compound & case & theory & remark & initial-state Ga 1s core-level shift (CLS) from the mean Ga binding energy in the defect-free film [eV] & initial-state Ga 1s core-level shift (CLS) from the same atom's binding energy in the pristine structure [eV] \\
\hline
amorphous InGaZnO4 & Ga atom (bonded to 4 O; 2.73 Å from the defect) at interstitial H (charge +1; as a hydroxyl; nearest metals In at 2.5 Å, In at 2.7 Å, Ga at 2.7 Å, Ga at 2.9 Å and In at 3.1 Å) & DFT (r2SCAN) & not checked against measurements; a learned potential made the glass; without the cell's charged background, about 0.2 eV higher per unit of positive charge; with the core hole its sign may differ & -0.05 & -0.16 \\